Q: What does PBEsol give for the (100) surface of Zr2Al3 [Fdd2] (7.2 Å film)?
A: The N(E) within ~0.2 eV of EF is 0.907 states/eV per atom.

Q: What does PBEsol give for the (100) surface of CaPdAgSi2 [I-4m2] (4.2 Å film) (remark: doubtful)?
A: The N(E) within ~0.2 eV of EF is 0.446 states/eV per atom.